First-principles data

When Ca₂LuWO₆ (C2/m) is calculated with DFT-PBEsol, the density of states within about 0.2 eV of the Fermi energy is 0.425 states/eV per atom, the arithmetic mean of the Voigt and Reuss shear moduli is 70.47 GPa, the Young's modulus (Voigt–Reuss–Hill average) is 184.4 GPa, the νH is 0.308, the polycrystalline P-wave velocity is 6.018 km/s and the shear sound speed (polycrystalline) is 3.168 km/s.
When In₂AlGaSe₄ (P1) is calculated with DFT-r2SCAN, the volume per atom is 27.5 Å³ per atom.
We ran DFT-HSE06 on CaCo2Si2 (I4/mmm) (+1% uniaxial strain along [110]) and found that its density of states within about 0.2 eV of the Fermi energy is 0.221 states/eV per atom, its ΔE vs. the undeformed cell is 1.198 meV/atom and its stress along the uniaxial loading direction (positive for tension) is 2.574 GPa.
When MnFe7N2 (I4/mmm) is calculated with DFT-PBEsol (remark: not the ground state), the density of states within about 0.2 eV of the Fermi energy is 1.229 states/eV per atom, the DOS spin polarization near EF is -31.72 % and the maximum atom-resolved spin moment is 2.990 μB.
We ran DFT-r2SCAN on CsCl-type rhodium aluminide and found that its density of states within about 0.2 eV of the Fermi energy is 0.261 states/eV per atom, its average vF is 5.894 10⁵ m/s, its direction-averaged ωp is 4.988 eV and its orientation-averaged ρλ product is 17.33 10⁻¹⁶ Ω m².
We ran SevenNet-0 (machine-learned potential) on SrMgSn3 (I-4m2) and found that its frequency of the lowest Γ-point optical mode (negative values denote imaginary frequencies) is 26.98 cm⁻¹.
When Hf2V3Pt (R-3m) is calculated with DFT-PBEsol, the frequency of the lowest Γ-point optical mode (negative values denote imaginary frequencies) is 112.1 cm⁻¹.
We ran DFT-r2SCAN on Bi₂Sb₄O₈S (P1̄) and found that its hole eff. mass (directional harmonic avg.) is 1.528 m_e, its arithmetic mean of the Voigt and Reuss shear moduli is 15.87 GPa, its Young's modulus (Voigt–Reuss–Hill average) is 35.29 GPa, its maximum zone-centre vibrational frequency of the computational cell is 705.4 cm⁻¹, its νH is 0.112 and its polycrystalline P-wave velocity is 2.405 km/s.
When BaSr₃Ni₄Si₄ (I4mm) ((100) biaxial strain, ε = +1.5%) is calculated with PET-OMAD-S (machine-learned potential), the ΔE vs. the undeformed cell is 11.68 meV/atom and the average in-plane stress (tensile positive) is 0.349 GPa.
We ran rev-vdW-DF2 on TiAg₅ (P4/mmm) and found that its density of states within about 0.2 eV of the Fermi energy is 0.702 states/eV per atom.
We ran DFT-r2SCAN on CsLiSnS₂ (C2/m) and found that its enthalpy of formation is -1.14 eV/atom.
When cubic indium phosphide (F4̄3m) (sheared by +3.6% between the [001] and [110] axes) is calculated with vdW-DF-cx, the frequency of the lowest Γ-point optical mode (negative values denote imaginary frequencies) is 294.6 cm⁻¹.
We ran HSEsol+SOC on Mo2CSi (Pmn21) and found that its calculated band gap Eg is 0.00 eV.
We ran r2SCAN-L on Au₂SnCuIn₂ (C2) and found that its density of states within about 0.2 eV of the Fermi energy is 0.358 states/eV per atom.
We ran MACE-MPA-0 (machine-learned potential) on scheelite-type CaMoO4 (I41/a) (+0.5% biaxial strain in the (110) plane) and found that its frequency of the lowest Γ-point optical mode (negative values denote imaginary frequencies) is 104.6 cm⁻¹.
We ran DFT-PBEsol on Na₂SnF₆ (sodium hexafluorostannate) (P3̄1m) (remark: without LO-TO splitting) and found that its maximum zone-center phonon frequency (no LO-TO splitting) is 550 cm⁻¹.